Calculated properties

With harmonic transition-state theory on r2SCAN+rVV10//rev-vdW-DF2, we obtain for the dissociation step *CH3NH → *CH3 + *NH on the (110) facet of Mo (remark: the same calculation in rev-vdW-DF2 missed its lab check on barriers) a log₁₀ of the forward rate constant k_f (s⁻¹) at 200 °C of 0.6, a log₁₀ of the forward rate constant k_f (s⁻¹) at 300 °C of 2.8, a log₁₀ of the forward rate constant k_f (s⁻¹) at 400 °C of 4.4 and a log10 of the site-normalized backward rate constant in s⁻¹ at unit coverages, 300 °C of -11.3.
Calculations on the surface dissociation step Al(CH3)ClF* + * → Al(CH3)F* + Cl* on Al/Ir-terminated IrAl(110) with harmonic transition-state theory on rev-vdW-DF2 (remark: this method missed its lab check on barriers) yield a log₁₀ of the forward rate constant k_f (s⁻¹) at 200 °C of 9.4, a log₁₀ of the forward rate constant k_f (s⁻¹) at 300 °C of 10.0, a log₁₀ of the forward rate constant k_f (s⁻¹) at 400 °C of 10.5, a log10 of the site-normalized backward rate constant in s⁻¹ at unit coverages, 300 °C of 10.0 and a log10 of the probability of reaction per surface impingement from the gas at 300 °C of 0.0.
Calculations on breakdown of CCHC(C)CHCHCC already adsorbed on ruthenium (0001) into CCHCCHCHCC* and adsorbed C with harmonic transition-state theory on RPBE//rev-vdW-DF2 yield a log₁₀ of the forward rate constant k_f (s⁻¹) at 200 °C of 3.9, a log₁₀ of the forward rate constant k_f (s⁻¹) at 300 °C of 5.6, a log₁₀ of the forward rate constant k_f (s⁻¹) at 400 °C of 6.8 and a log10 of the site-normalized backward rate constant in s⁻¹ at unit coverages, 300 °C of 4.0.
With harmonic transition-state theory on RPBE//rev-vdW-DF2, we obtain for the reaction CH3C(O)2CHC(CH3)O* → CH3C(CH)O* + CH3C(O)O* on Ir(111) a log₁₀ of the forward rate constant k_f (s⁻¹) at 200 °C of 12.0, a log₁₀ of the forward rate constant k_f (s⁻¹) at 300 °C of 12.2, a log₁₀ of the forward rate constant k_f (s⁻¹) at 400 °C of 12.4 and a log10 of the site-normalized backward rate constant in s⁻¹ at unit coverages, 300 °C of -3.4.
Calculations on the reaction TaCl5* + AlI2* → TaCl4* + AlClI2* on the Al-terminated Al3Ta(110) surface with harmonic transition-state theory on optB88-vdW//rev-vdW-DF2 (remark: the same calculation in rev-vdW-DF2 missed its lab check on barriers) yield a base-10 logarithm of the per-site forward rate constant in s⁻¹ at 200 °C and unit coverages of 11.4, a base-10 logarithm of the per-site forward rate constant in s⁻¹ at 300 °C and unit coverages of 11.6 and a base-10 logarithm of the per-site forward rate constant in s⁻¹ at 400 °C and unit coverages of 11.7.
With harmonic transition-state theory on optB88-vdW//rev-vdW-DF2, we obtain for the elementary step NO* → N* + O* over the silicon-terminated (10-11) facet of hexagonal MoSi2 (remark: the same calculation in rev-vdW-DF2 missed its lab check on barriers) a log₁₀ of the forward rate constant k_f (s⁻¹) at 200 °C of 12.6, a log₁₀ of the forward rate constant k_f (s⁻¹) at 300 °C of 12.7, a log₁₀ of the forward rate constant k_f (s⁻¹) at 400 °C of 12.8 and a log10 of the site-normalized backward rate constant in s⁻¹ at unit coverages, 300 °C of -8.8.
With harmonic transition-state theory on rev-vdW-DF2, we obtain for the reaction cyclo[CH2CH2CH2CH2CH2CH2CH2CH2]* → cyclo[CH2CH2CH2CH2CH2CH2CH2CH]* + H* on Al-terminated θ-CuAl2(001) (remark: this method missed its lab check on barriers) a log₁₀ of the forward rate constant k_f (s⁻¹) at 200 °C of -1.0, a log₁₀ of the forward rate constant k_f (s⁻¹) at 300 °C of 1.3, a log₁₀ of the forward rate constant k_f (s⁻¹) at 400 °C of 3.0, a log10 of the site-normalized backward rate constant in s⁻¹ at unit coverages, 300 °C of 3.9 and a log10 of the probability of reaction per surface impingement from the gas at 300 °C of -10.5.
With harmonic transition-state theory on r2SCAN+rVV10//rev-vdW-DF2, we obtain for the dissociation step *CHCHCHCCO → *CHCHCH + *CCO on the (111) facet of Cu (remark: the same calculation in rev-vdW-DF2 missed its lab check on barriers) a log₁₀ of the forward rate constant k_f (s⁻¹) at 200 °C of 4.8, a log₁₀ of the forward rate constant k_f (s⁻¹) at 300 °C of 6.2, a log₁₀ of the forward rate constant k_f (s⁻¹) at 400 °C of 7.2 and a log10 of the site-normalized backward rate constant in s⁻¹ at unit coverages, 300 °C of 6.3.